First-principles data

We ran HSE06 on cubic InSn₂TaO₆ [No. 225] and found that its theoretical E_g^dir is 2.904 eV and its median photon energy of the optical transitions is 6.238 eV.